First-principles data

| formula | symmetry | method | atomic volume [Å³/atom] |
|---|---|---|---|
| Sr<sub>2</sub>Pt<sub>2</sub>GaGe | P4mm | optB86b-vdW | 23.8 |